r2SCAN+SOC predicts that Ge-site Bi (Bi_Ge) (4-fold site) in Ba2Cu4SnGe3 [C222] (1 in 9) (remark: doubtful: it includes the strain energy of another functional's geometry) has a substitution energy E_sub of 0.03 eV.